We ran r2SCAN+rVV10 on VWN3 (Pca21) and found that its density is 9.58 g/cm³, its energy above competing phases is 75 meV/atom and its cohesive energy is 6.36 eV/atom.
We ran r2SCAN+rVV10 on triclinic AlSi5B23 (P1) and found that its calculated least direct gap is 1.69 eV.
We ran r2SCAN meta-GGA on PbVO3 (P4mm) and found that its magnetic moment is 0.0 μB per atom.
When WRe3C4 (P-6m2) is calculated with r2SCAN meta-GGA, the bulk modulus is 428 GPa.
When trigonal LiYZrON2 (P3m1) is calculated with r2SCAN+rVV10, the magnetic moment is 0.0 μB per atom.
We ran HSE06 hybrid DFT on NdCuO3 (R-3c) (remark: 4f levels left out) and found that its calculated least direct gap is 2.37 eV.
We ran the RPA on a second structure type (on r2SCAN's orbitals) on rutile-type calcium chloride (type: fluorite) and found that its relative energy of the fluorite form by the RPA is 31 meV per atom and its absolute RPA energy difference from the fluorite form is 31 meV per atom.
When V4Sb5 (Pmma) is calculated with r2SCAN+rVV10, the magnetic moment is 0.0 μB per atom.
When tetragonal NiMo2O6 (P4_2/mnm) is calculated with HSE06 hybrid DFT, the magnetic moment is 0.0 μB per atom.
We ran r2SCAN meta-GGA on orthorhombic La2AlCr2N5 (Cmcm) and found that its largest atomic moment is 2.33 μB, its magnetisation is 0.54 T, its size of the spin polarisation at Fermi level is 100 % and its lead of parallel spins over the best other order is 8 meV per magnetic atom.
We ran r2SCAN+U on monoclinic BiFe2SbO6 (Cm) and found that its volume is 13 Å³ per atom.
When monoclinic YMo4N5 (C2/m) is calculated with r2SCAN meta-GGA (remark: the magnetic order is undecided), the magnetic moment is 0.0 μB per atom.
When orthorhombic ZrTaN3 (Pnma) is calculated with r2SCAN meta-GGA, the bulk modulus is 284 GPa.
When orthorhombic ZnBeSe2 (Pna2_1) is calculated with r2SCAN meta-GGA, the shear modulus is 41 GPa and the Young's modulus is 103 GPa.
When K2Sr6CrTi4Os3O24 (R-3m) is calculated with r2SCAN+U, the formation energy is -2.7 eV per atom.
We ran r2SCAN+rVV10 on monoclinic NaTlBr4 (P2_1/c) and found that its density is 4.67 g/cm³, its energy above competing phases is 16 meV/atom and its cohesive energy is 2.54 eV/atom.
We ran r2SCAN+rVV10 on trigonal MoSbS4 (P3) and found that its volume is 22 Å³ per atom.
When rhombohedral CdTh5Se4 (R-3m) is calculated with r2SCAN+rVV10, the volume is 27 Å³ per atom.
When the (0001) surface of Hf3O (R-3c) is calculated with r2SCAN meta-GGA, the work function is 4.3 eV.
We ran r2SCAN meta-GGA on orthorhombic ordered Sc0.25Ga0.75N (Cmc2_1) and found that its volume is 12 Å³ per atom.
We ran r2SCAN meta-GGA on tetragonal TaMo4C (P4/nmm) and found that its formation energy is -0.2 eV per atom.
When orthorhombic Mg3WP4 (Pca2_1) is calculated with r2SCAN+rVV10, the volume is 17 Å³ per atom.
When a (2-1-13)-oriented surface of rhombohedral Na7TaO6 (R3) is calculated with r2SCAN meta-GGA, the surface energy is 0.6 J/m².
We ran r2SCAN+rVV10 on BiScO2 (P-1) and found that its magnetic moment is 0.0 μB per atom.